Calculated properties

DFT-PBEsol predicts that Sc₃In₂BN₆ in P3m1, trigonal has a conduction-band effective mass of 0.35 m_0. DFT (LDA) predicts that Al3P2As in P3m1 has a conduction-band effective mass of 0.31 m_0. rev-vdW-DF2 predicts that BeLa₂Sb₂Te in P6̄m2, hexagonal (at a pressure of 3 GPa) (remark: doubtful: the gap is so narrow that the bands may be inverted) has a conduction-band effective mass of 0.45 m_0. DFT-r2SCAN gives Cd2ZnSeTe2 in Imm2 a conduction-band effective mass of 0.11 m_0. GLLB-SC gives PbCd₂F₆ in I4/mmm, tetragonal a conduction-band effective mass of 0.54 m_0. mBJ predicts that In₂AlGaO₆ in Imm2, orthorhombic has a conduction-band effective mass of 0.43 m_0. PBEsol+U predicts that Mg₄GeSiO₈ in F4̄3m, cubic has a conduction-band effective mass of 0.36 m_0. DFT-PBEsol predicts that monoclinic HfO2 in P21/c (-1.5% biaxial strain in the (100) plane, other dimensions held) has a conduction-band effective mass of 1.35 m_0. DFT-PBEsol predicts that MgGa₂H₈ in P3̄m1, trigonal has a conduction-band effective mass of 0.46 m_0. RPBE predicts that alpha-Si3N4 in P31c has a conduction-band effective mass of 0.70 m_0. In the lab, Si3N4 (amorphous) shows an electron mass of 0.5 m_e (film, approximate value). r2SCAN+SOC gives ScSbTe3 in P3m1 (remark: doubtful) a conduction-band effective mass of 1.74 m_0. DFT (LDA) predicts that AlB₃N₃P in Pmm2, orthorhombic (at a pressure of 3 GPa) has a conduction-band effective mass of 0.37 m_0.